DFT results

InLaTe2 (space group R3m) (+2% [11-20] uniaxial strain, lateral dimensions fixed) was studied in LDA, where its elastic strain energy equals 1.855 meV per atom and its uniaxial normal stress (compression negative) equals 0.892 GPa. Within PET-OMAD-S+D3(BJ) (machine-learned potential), 2H-tungsten disulphide (shear strain of +2.4% between the [0001] and [11-20] directions) is found to have an elastic strain energy of 0.796 meV per atom and a shear stress component of 0.628 GPa. Cu3La4Ge (space group Pmm2) (biaxial ε∥ = +0.8%, (001) plane) was studied in PET-MAD-S 1.6 (machine-learned potential), where its elastic strain energy equals 0.684 meV per atom and its mean in-plane stress σ∥ (positive = tensile) equals 0.556 GPa. barium triselenide (space group P-421m) (+3.6% uniaxial deformation along [100]) was studied in r²SCAN, where its elastic strain energy equals 3.807 meV per atom and its uniaxial normal stress (compression negative) equals 1.142 GPa. Within PET-OMAD-S (machine-learned potential), TiCu3 (space group Pmmn) (-3% uniaxial strain along [010]) is found to have an elastic strain energy of 4.228 meV per atom and a uniaxial normal stress (compression negative) of -3.615 GPa. Sn3Pb3S2Se4 (space group P-3m1) (+2.25% uniaxial deformation along [1-100]) was studied in r²SCAN, where its elastic strain energy equals 2.666 meV per atom and its uniaxial normal stress (compression negative) equals 1.393 GPa. B2NP (space group I-42d) (biaxial ε∥ = -2.4%, (001) plane) was studied in PBEsol, where its elastic strain energy equals 17.55 meV per atom and its mean in-plane stress σ∥ (positive = tensile) equals -14.17 GPa. Within MACE-MPA-0 (machine-learned potential), Ti2Se3 (space group R-3c) (biaxial ε∥ = +0.5%, (0001) plane) is found to have an elastic strain energy of 0.353 meV per atom and a mean in-plane stress σ∥ (positive = tensile) of 0.539 GPa. CdHOBr (space group P63mc) (biaxial ε∥ = +3%, (0001) plane) was studied in vdW-DF2, where its elastic strain energy equals 7.596 meV per atom and its mean in-plane stress σ∥ (positive = tensile) equals 2.224 GPa. Within r²SCAN, MoHfSi2C4 (space group P3m1) (+2% biaxial strain parallel to (0001), zero out-of-plane strain) is found to have an elastic strain energy of 13.90 meV per atom and a mean in-plane stress σ∥ (positive = tensile) of 8.594 GPa. tetra-auricupride (CuAu) (-2.4% uniaxial deformation along [001]) was studied in HSE06 (remark: doubtful: the k-mesh, or the interpolation on it, may be too coarse), where its elastic strain energy equals 2.602 meV per atom and its uniaxial normal stress (compression negative) equals -1.439 GPa. Mg2SSe (space group P-4m2) (biaxial ε∥ = +0.5%, (100) plane) was studied in PET-MAD-S 1.6 (machine-learned potential), where its elastic strain energy equals 0.335 meV per atom and its mean in-plane stress σ∥ (positive = tensile) equals 0.445 GPa. Within WC, galena (PbS) (space group Fm-3m) (-2% biaxial strain in the (111) plane) is found to have an elastic strain energy of 5.600 meV per atom and a mean in-plane stress σ∥ (positive = tensile) of -1.666 GPa. Sn2Si3Ge3 (space group Pm) (+2% [001] uniaxial strain, lateral dimensions fixed) was studied in SevenNet-0 (machine-learned potential), where its elastic strain energy equals 2.420 meV per atom and its uniaxial normal stress (compression negative) equals 1.545 GPa. Within r2SCAN+D3(BJ)-ATM, Mg3HgSe3Te (space group P3m1) (biaxial ε∥ = -1.2%, (11-20) plane) is found to have an elastic strain energy of 1.570 meV per atom and a mean in-plane stress σ∥ (positive = tensile) of -0.729 GPa. Within r²SCAN, TiAuGa (space group F-43m) (-1.2% biaxial strain in the (001) plane) is found to have an elastic strain energy of 2.455 meV per atom and a mean in-plane stress σ∥ (positive = tensile) of -1.676 GPa. Al2Ga2Cd3ZnCa2 (space group C2) (shear strain of +0.75% between the [001] and [010] directions) was studied in SevenNet-0 (machine-learned potential), where its elastic strain energy equals 0.045 meV per atom and its shear stress component equals 0.088 GPa. rhombohedral molybdenum disulphide (-1% uniaxial deformation along [1-100]) was studied in LDA, where its elastic strain energy equals 1.240 meV per atom and its uniaxial normal stress (compression negative) equals -2.365 GPa. Within r2SCAN+rVV10, BN (space group Fmm2) (-2% biaxial strain in the (010) plane) (remark: doubtful: two programs disagree under rev-vdW-DF2) is found to have an elastic strain energy of 26.76 meV per atom. Within r2SCAN+SOC, Al3GaAsSb3 (space group P3m1) (+1.2% uniaxial deformation along [0001]) is found to have an elastic strain energy of 1.444 meV per atom and a uniaxial normal stress (compression negative) of 1.382 GPa. AgFr2AsCl6 (space group Fm-3m) (biaxial ε∥ = +2.4%, (001) plane) was studied in PBEsol+SOC, where its elastic strain energy equals 4.053 meV per atom and its mean in-plane stress σ∥ (positive = tensile) equals 0.944 GPa. LiAuH2 (space group R-3m) (-2% uniaxial strain along [11-20]) was studied in LDA, where its elastic strain energy equals 0.735 meV per atom and its uniaxial normal stress (compression negative) equals -1.095 GPa. Within TM, ZnInAsSe (space group R3m) (+1% biaxial strain in the (0001) plane, other dimensions held) is found to have an elastic strain energy of 1.772 meV per atom and a mean in-plane stress σ∥ (positive = tensile) of 1.261 GPa. GaBP2 (space group R3m) (biaxial ε∥ = +1.5%, (10-10) plane) was studied in MACE-MPA-0 (machine-learned potential), where its elastic strain energy equals 4.211 meV per atom and its mean in-plane stress σ∥ (positive = tensile) equals 2.799 GPa. Within BEEF-vdW, cubic boron arsenide (shear strain of +3.6% between the [110] and [001] directions) is found to have an elastic strain energy of 8.159 meV per atom and a shear stress component of 5.163 GPa. BaSnF6 (space group Fm-3m) (+1.6% biaxial strain in the (001) plane) was studied in PET-MAD-S 1.6 (machine-learned potential), where its elastic strain energy equals 3.770 meV per atom and its mean in-plane stress σ∥ (positive = tensile) equals 1.488 GPa. Sc4SiSe3 (space group I4/mmm) (+2% uniaxial deformation along [100]) was studied in PET-OMAD-S (machine-learned potential), where its elastic strain energy equals 4.647 meV per atom and its uniaxial normal stress (compression negative) equals 3.636 GPa. Hg3ZnSeTe3 (space group Pmm2) (+0.8% biaxial strain in the (001) plane) was studied in rev-vdW-DF2, where its elastic strain energy equals 0.344 meV per atom and its mean in-plane stress σ∥ (positive = tensile) equals 0.280 GPa. Ca2SrSSe2 (space group Immm) (biaxial ε∥ = -2.4%, (001) plane) was studied in LDA, where its elastic strain energy equals 11.10 meV per atom and its mean in-plane stress σ∥ (positive = tensile) equals -3.073 GPa. Within LDA, scheelite-type calcium molybdate (space group I41/a) (biaxial ε∥ = -1%, (001) plane) is found to have an elastic strain energy of 1.611 meV per atom and a mean in-plane stress σ∥ (positive = tensile) of -2.155 GPa. TlAgTe (space group Pnma) (biaxial ε∥ = +0.8%, (001) plane) was studied in PET-OMat-S (machine-learned potential), where its elastic strain energy equals 0.341 meV per atom and its mean in-plane stress σ∥ (positive = tensile) equals 0.234 GPa. Within r²SCAN, Ca2Cs4Te3S (space group Cm) (shear strain of +3% between the [001] and [010] directions) is found to have an elastic strain energy of 0.297 meV per atom and a shear stress component of 0.091 GPa.